Computed values

## Ca2AgPt3 in R-3m
r²SCAN results
lowest optical-branch frequency at the BZ center (negative for an imaginary mode): 62.62 1/cm

## ordered ZnPbSe0.5S1.5 in Pm
PBEsol results
polycrystalline transverse sound velocity: 1.596 km s⁻¹
Θ_D (elastic): 185.2 K

## Rb2NbSeCl5 in I4mm, at 2 GPa
HSE06 results
computed lowest direct bandgap: 2.450 eV

## magnesium metastannate in Cmcm
HSE06 results
heat of formation: -2.0 eV per atom

## WSTe in P-3m1, +1.6% biaxial strain in the (0001) plane
rev-vdW-DF2 results
computed lowest direct bandgap: 1.310 eV

## moissanite-6H (silicon carbide), +2.4% biaxial strain in the (0001) plane, other dimensions held
PBEsol results
computed bandgap energy: 1.8 eV
lab value: unstrained SiC (6H, P63mc): band gap 3.0 eV (300 K)

## RuPdNi2 in P4/mmm, on the lattice of MnPdNi2
WC results
density of states N(E) averaged over approximately E_F ± 0.2 eV: 1.730 states/eV per atom
mean magnitude of the group velocity on the Fermi surface: 2.619 10⁵ m/s
highest spin moment of any atom: 0.000 μ_B

## YInTe2 in Amm2
PET-MAD-S 1.6 (machine-learned potential) results
remark: doubtful: this method may have relaxed the cell to another structure than the given one
lowest optical-branch frequency at the BZ center (negative for an imaginary mode): 37.17 1/cm

## ordered Ba0.5Ca0.5AuBi in P-3m1
r²SCAN results
crystal density: 9.201 g/cc
average nearest-neighbor distance ⟨d_NN⟩: 3.034 Å
cell length a: 4.851 Å
c lattice constant: 8.760 Å
⟨d_NN⟩ (Bi site, 3-fold coordination): 2.822 Å

## LiPdAl2 in Fm-3m
r²SCAN results
bulk resistivity at room temperature: 6 micro-ohm cm

## CdSn3Se4 in P4/mmm, +3% shear strain between [100] and [001]
HSE06 results
computed bandgap energy: 0.0 eV

## Ni3InSn2 in P6/mmm, +3% biaxial strain in the (0001) plane
SG4 results
remark: without LO-TO splitting
highest Γ-point phonon frequency: 254 1/cm

## Be5STe4 in Imm2
revPBE0 results
computed bandgap energy: 3.1 eV

## Nb3In in Pm-3n
r2SCAN+SOC results
density of states N(E) averaged over approximately E_F ± 0.2 eV: 1.478 states/eV per atom

## ordered Ba0.5Ca0.5AgAs in P-3m1, +1% biaxial strain in the (11-20) plane
HSE06 results
atomic volume: 25 Å³/atom

## MgVGe in P4/nmm, at 2 GPa
HSE06 results
computed bandgap energy: 0.0 eV